Calculated properties

[LAK on r2SCAN geometries] a-In–Ga–Zn–O with cation ratio In:Ga:Zn = 1:1:2, O atom (bonded to 1 In, 1 Ga and 2 Zn; 2.89 Å from the defect) at an O vacancy (charge 0; the missing O was bonded to 2 Ga and 1 Zn; nearest metals Ga at 1.4 Å, Ga at 1.4 Å, Zn at 2.1 Å, In at 3.1 Å and Zn at 3.2 Å) (remark: such values missed their lab check; a learned potential made the glass; the sign means little, as η is near 1): ¹⁷O C_Q = 2.04 MHz
[optB88-vdW//r2SCAN+rVV10] a-Si3N4 with an areal density of 4.3 per nm² for NH2 and 4.3 per nm² for NH, reaction N-H* + MoOF4 → N-MoOF3* + HF at a full inhibitor layer of acetic acid (bound by AcOH + NH2* → C2H3O2* + NH3; 4.3 per nm²), less one molecule per cell,, 1.16 nm² cell (remark: not checked against measurements; its edge-sharing tetrahedra may be unusually reactive; one patch of a glass that a learned potential made; the slab has a lower form): TS energy relative to separated reactants = -0.10 eV, Ea from the adsorbed state = 1.15 eV, ΔE‡ shift of the TS level by the inhibitor (inhibited − uninhibited, best site on each) = 0.64 eV, E(adsorbed products) − E(separated reactants) = -0.83 eV, overall reaction energy, separated reactants to separated products = -0.25 eV
[RPBE on rescaled rev-vdW-DF2 geometries] substitutional In impurity at a lattice site 3.6 Å beneath the (100) surface of Cu (remark: the same calculation in rev-vdW-DF2 missed its lab check on pure metals): energy change on replacing one copper atom with indium drawn from gaseous InH3 less 3/2 H2, the removed atom going to solid copper = -1.36 eV, solute segregation energy (zero at the corresponding site 5.4 Å deep, negative where this site is more stable) = 0.00 eV
[B2GP-PLYP-D3(BJ)//ωB97X-D3(BJ)] the gas-phase dissociative ionization e⁻ + GeCl3(OH) → GeCl2(OH)⁺ + Cl + 2 e⁻ (remark: not checked against measurements): minimum energy thermochemically required for the reaction at 0 K = 12.06 eV
[r2SCAN ΔSCF on r2SCAN+rVV10 geometries] HfO2(001) (monoclinic, clean surface), C atom (bonded to O and 2 C, and to O of the surface) of intact adsorbed acetylacetone (enol), coverage 0.95 per nm² (remark: its lab check passed, but had no case like this; the surface is metastable, as it has a lower form; at best metastable, as a reacted form is lower; a bond of the surface opens): C 1s XPS binding energy referred to the vacuum level of the surface before adsorption and calibrated to a single measured peak = 293.58 eV
[r2SCAN+rVV10] Si2H6 adsorbed on Ru(0001), with a quarter layer of O in hcp hollows (2×2), coverage 0.99 per nm², reacted: split into 2 × SiH2 (on O and Ru) and 2 × H (on Ru), 2 Si-H and 1 Si-Si bonds opened (remark: some Bader basins are ill defined): net atomic (Bader) charge on the original adsorbate atoms = 1.81 e
[LAK on r2SCAN geometries] a-In–Ga–Zn–O with cation ratio In:Ga:Zn = 4:1:1, O atom (bonded to 4 In; 3.10 Å from the defect) at interstitial H (charge -1; as H on metal; nearest metals In at 1.8 Å, In at 1.9 Å, Zn at 3.1 Å, In at 3.3 Å and Ga at 3.3 Å) (remark: such values missed their lab check; a learned potential made the glass; usually not the lowest form at this charge): ¹⁷O C_Q = 2.38 MHz
[r2SCAN-D4//PBE0-D3(BJ)] the gas-phase reaction [B(OtBu)3]2 → 2 B(OtBu)3 (remark: not checked against measurements; the dimer is a loose pair): ΔH_298K of dissociation = 23.7 kJ/mol
[DFT (LDA)] wz-Al0.67Sc0.33N:Ca,Si with 8.33% Ca and 8.33% Si as percentages of all cation sites, stress-free, one quasi-random Al24Sc16Si4Ca4N48 cell (remark: the same calculation in r2SCAN+rVV10 missed its lab check): high-frequency dielectric constant perpendicular to the c axis = 5.53, ε∞,∥ = 5.78
[HSE06 on r2SCAN geometries] a-In–Ga–Zn–O with cation ratio In:Ga:Zn = 2:1:1, O atom (bonded to 4 In; 3.39 Å from the defect) at interstitial H (charge +1; as a hydroxyl; nearest metals In at 2.5 Å, Ga at 2.7 Å, In at 2.7 Å, In at 2.8 Å and In at 3.1 Å) (remark: such values missed their lab check; a learned potential made the glass): ¹⁷O C_Q = 3.41 MHz
[r2SCAN+rVV10] BF3 adsorbed on silicon (100)-(2×1) with one NH2 and one H on every dimer, the NH2 groups lined up on the same side of the row, coverage 0.85 per nm², intact (remark: not checked against measurements): energy of adsorption, negative when adsorption is favorable = -1.45 eV
[PBEsol (partly with r2SCAN force constants) + T-matrix and Boltzmann transport] zinc-blende Ge0.5Si0.5 (space group F-43m), Al at the Ge position, ordered model, charge -1, no free-carrier scattering, 1e20 defects/cm³ (remark: the same calculation in r2SCAN missed its lab check on dopants that give free carriers; the real, disordered material conducts heat much less well): mean phonon-defect scattering rate at 0.5 THz (force-constant perturbation only) = 0.0043 ns⁻¹, mean phonon-defect scattering rate at 1 THz (force-constant perturbation only) = 0.070 ns⁻¹, mean phonon-defect scattering rate at 1.5 THz (force-constant perturbation only) = 0.42 ns⁻¹, mean phonon-defect scattering rate at 2 THz (force-constant perturbation only) = 3.4 ns⁻¹, mean phonon-defect scattering rate at 3 THz (force-constant perturbation only) = 33 ns⁻¹, mean phonon-defect scattering rate at 4 THz (force-constant perturbation only) = 24 ns⁻¹
[PBE0-D3(BJ)//ωB97X-D3(BJ)] gaseous CHI3, name: triiodomethane: ionization energy without geometry relaxation = 8.83 eV
[r2SCAN+rVV10] a-SiO2 with CH3 bonded to surface Si at 4.1 groups/nm², O atom (in CH2O2; bonded to H and C) of reacted HCOOH (turned into C2H5O2 (with CH3 from the slab, on Si)), coverage 0.69 per nm² (remark: one small patch, and a learned potential made the glass; other products may be lower): bond length d(O-H) = 0.97 angstrom, bond length d(O-C) = 1.41 angstrom, height above the topmost non-hydrogen atom of the adsorbate-free surface = -1.3 angstrom
[DFT (LDA)] a stack of α-In2Se3-type In2S3 (fourfold side down), α-In2Se3-type In2S3 (fourfold side up) and α-In2Se3-type In2S3 (fourfold side up) (bottom to top) in AbBcA BaCcB CbAaC stacking, sites lettered from the bottom, anions in capitals (remark: not checked against measurements; rough, as the gap is nearly or fully closed): V_2 − V_1 (mean electrostatic potential at each layer's atoms, layers numbered from the bottom) = -70.1 mV, V_3 − V_2 (mean electrostatic potential at each layer's atoms, layers numbered from the bottom) = 1214.5 mV
[DFT (LDA)] wz-GaN:Mg,Hf with 8.33% Mg and 8.33% Hf as percentages of all cation sites, (0001) film at +2% biaxial strain, one quasi-random Ga40Mg4Hf4N48 cell, single domain (remark: not checked against measurements): C11 = 296 GPa, C12 = 113 GPa, C13 = 101 GPa, C33 = 288 GPa, C44 = 90 GPa
[one-shot HSE06 on r2SCAN+rVV10 orbitals and geometries] unsupported 5-cation-layer ZrO2 (111) slab cleaved from the monoclinic P21/c phase, with 2 H2O taken up on each face per 49 Å² cell (remark: this method missed its lab check; sensitive to the arrangement of H; the k-mesh can miss a band edge): ionisation energy I from bulk Ev (mean of top and bottom faces) = 7.59 eV
[harmonic transition-state theory on RPBE//rev-vdW-DF2] SiO* dissociation to O* and Si* on the Al/Sc-terminated Al3Sc(111) surface: decadic logarithm of the forward rate coefficient in s⁻¹ at 200 °C = 10.8, decadic logarithm of the forward rate coefficient in s⁻¹ at 300 °C = 11.1, decadic logarithm of the forward rate coefficient in s⁻¹ at 400 °C = 11.3, log10 of the backward rate constant in site⁻¹ s⁻¹ at 300 °C and unit coverages = 0.5, log10 of the reactive sticking coefficient at 300 °C = 0.0
[HSE06 on r2SCAN+rVV10 geometries] tetragonal (P42/nmc) Hf0.5Zr0.5O2 with La on 6.25% of the cation sites and compensating vacancies on 1.56% of the O sites, clamped to the polar phase's (111) plane at 0% biaxial strain, in its own lowest orientation, one quasi-random Hf15Zr15La2O63 cell (remark: not checked against measurements; the tetragonal cell is distorted, and is tetragonal only on average): calculated energy band gap (counting any defect levels) = 5.60 eV
[rev-vdW-DF2] the reaction C2H5* → CH3* + CH2* on Si-terminated CoSi2(111) (remark: not checked against measurements): energy change of the surface reaction, each species adsorbed on its own = 0.17 eV
[ωB97M-V//ωB97X-D3(BJ)] Nb(OH)2⁺ formation via neutral loss of OH from Nb(OH)3⁺ in the gas phase (remark: not checked against measurements): D(0 K) = 5.15 eV
[DFT-r2SCAN] cubic aluminum (Al) (space group Fm-3m), Al-site Ta at the energy barrier top for 1/6[11-2] shear on (111) (remark: not checked against measurements; the reference site may not be converged): segregation energy at the site closest to the fault plane (negative = bound) = -0.036 eV, Δγ per 1% of sites (dilute random solution estimate) = -1.2 mJ/m²
[rev-vdW-DF2] SiBr3CH3 adsorbed on Si/Ti-terminated C54-TiSi2(131) (axes a < b < c): change in zero-point energy upon adsorption = 0 eV, q_ads (Bader) = -0.11 e, ΔΦ_ads at an area of 1.11 nm² per adsorbate = -0.59 eV, highest harmonic wavenumber of the adsorbate = 3033 cm^-1
[PBEsol + non-self-consistent spin-orbit coupling on rescaled r2SCAN geometries] cubic niobium (Nb) (space group Im-3m), unsupported 0.5-nm-thick nanosheet with (100) faces, made, 3 atomic layers, 300 K, current along [001] (remark: not checked against measurements): ballistic conductance per unit width G/W = 6.89 G₀/nm, Sharvin conductance per unit cross section GSh/A = 1.08 ×10¹⁵ S/m², ratio of ballistic conductance per cross-sectional area to that of the bulk = 0.549, σ/σ_bulk in the constant relaxation time approximation with τ = τ_bulk = 0.509